According to DFT (PBEsol), MgHg4Se2Te3 [I-4m2] has an atomic volume of 32.0 Å³ per atom.
According to r2SCAN meta-GGA, Ba₂Mg₂SiGe [Pmc2₁] has an atomic volume of 28.2 Å³ per atom.
According to r2SCAN meta-GGA, Zn₃SbI₃ [Pm] has an atomic volume of 34.3 Å³ per atom.
According to PET-OMat-S (machine-learned potential), SnGe₃SSe₃ [R3m] has an atomic volume of 24.2 Å³ per atom.
According to SevenNet-l3i5 (machine-learned potential), Ca₂PtN₂ (calcium platinum nitride) [I4/mmm] has an atomic volume of 16.6 Å³ per atom.
According to HISS, Ru₂Si (ruthenium silicide) [P6̄2m] has an atomic volume of 13.0 Å³ per atom.
At the SevenNet-0 (machine-learned potential) level, KRbSe (potassium rubidium selenide) [F4̄3m] shows an atomic volume of 41.8 Å³ per atom.
According to r2SCAN+rVV10, intermetallic CaAg₂Sn [Fm3̄m] has an atomic volume of 21.1 Å³ per atom.
At the r2SCAN-L level, CaScCu₂Si₂ (calcium scandium copper silicide) [P3̄m1] shows an atomic volume of 17.6 Å³ per atom.
At the optB88-vdW level, ordered Sn₀.₅Ge₀.₅Se₂ [C2/m] (+1.5% equibiaxial strain in (100)) shows an atomic volume of 25.7 Å³ per atom.
According to r2SCAN meta-GGA, CdSnGeO₄ [Pmc2₁] has an atomic volume of 13.1 Å³ per atom.
According to SOGGA, In₂Se (indium selenide) [R3̄m] has an atomic volume of 25.5 Å³ per atom.